{"formula": "amorphous InGaZnO4", "case": "Ga atom (with a share of the trapped electrons; neighbours O at 1.93, 1.94, 2.07 and 2.31 Å; nearest metal Ga at 2.49 Å; 4.91 Å from the defect) at an O vacancy holding one H (charge -1; as H on metal; the missing O was bonded to 2 Ga and 1 Zn; nearest metals Ga at 1.9 Å, Zn at 2.1 Å, Ga at 2.7 Å, Ga at 3.1 Å and Zn at 3.4 Å)", "xc": "LAK on r2SCAN geometries", "remark": "such values missed their lab check; a learned potential made the glass; it may ionize in a larger cell; metals trap two of the electrons, and in HSE06 such forms are almost never as stable as charge +1; the sign means little, as η is near 1", "⁷¹Ga C_Q [MHz]": -18.3, "electric field gradient asymmetry parameter": 0.96}